Formula & Symmetry & System & Functional & Remark & ω$_{max}$(Γ) [cm^-1] \\
\hline
BaAgZn2Ga & Imm2 & - & MACE-MPA-0 (machine-learned potential) & without LO-TO splitting & 144 \\
Cr2Co & Fd-3m & -0.5% biaxial strain in the (111) plane & PET-MAD-S 1.6 (machine-learned potential) & without LO-TO splitting & 415 \\